With DFT-r2SCAN, we obtain for a (010)-oriented P3 Pd3 Sr2 surface (Immm) (P3 Pd3 Sr2-terminated, with P3 Pd3 Sr2 beneath) an isotropic part of the surface stress tensor (positive for tension) of 1.1 N/m.